{"compound": "GeSiC₂", "space_group": "P-6m2, #187", "method": "PBE+D3(BJ)", "cell volume per atom [A^3/atom]": 14.5}